Vacancy-mediated migration of Fe in RhSi (rhodium silicide) (Pnma) (on Rh's site, paired with a vacancy of Rh, axes b < a < c) was studied in RPBE on r2SCAN geometries (remark: not checked against measurements), where its solute-vacancy binding energy (positive if they attract) equals 0.11 eV.
Vacancy-mediated migration of Cd in NbC (niobium carbide) (Fm-3m) (on Nb's site, paired with a vacancy of Nb) was studied in optB86b-vdW on r2SCAN geometries (remark: not checked against measurements), where its solute-vacancy binding energy (positive if they attract) equals -0.03 eV.
Cr migration by the vacancy mechanism in Ti2AlN (P63/mmc) (on Al's site, paired with a vacancy of Al) was studied in PBEsol on r2SCAN geometries (remark: not checked against measurements), where its solute-vacancy binding energy (positive if they attract) equals -0.04 eV.
Vacancy-mediated migration of Ca in OsAl (Pm-3m) (on Al's site, paired with a vacancy of Al) was studied in RPBE on r2SCAN geometries (remark: not checked against measurements; in the lowest pair an atom of Os has filled the Al vacancy and left its own site empty), where its solute-vacancy binding energy (positive if they attract) equals 0.78 eV.
Vacancy-mediated migration of La in V2AlC (vanadium aluminum carbide) (P63/mmc) (on Al's site, paired with a vacancy of Al) was studied in PBEsol on r2SCAN geometries (remark: not checked against measurements; may not be converged with the cell's size), where its solute-vacancy binding energy (positive if they attract) equals 1.36 eV.
Within RPBE on r2SCAN geometries, vacancy-mediated migration of Sb in V2N (divanadium nitride) (P-31m) (on V's site, paired with a vacancy of V) (remark: not checked against measurements; the host rearranges differently round the pair and the lone vacancy) is found to have a solute-vacancy binding energy (positive if they attract) of 2.04 eV.
Os migration by the vacancy mechanism in RuTi (Pm-3m) (on Ti's site, paired with a vacancy of Ti) was studied in RPBE on r2SCAN geometries (remark: not checked against measurements; may not be converged with the cell's size), where its solute-vacancy binding energy (positive if they attract) equals 0.23 eV.
Within r²SCAN, vacancy-mediated migration of In in Nb2N (diniobium nitride) (P-31m) (on Nb's site, paired with a vacancy of Nb) (remark: not checked against measurements) is found to have a solute-vacancy binding energy (positive if they attract) of 0.35 eV.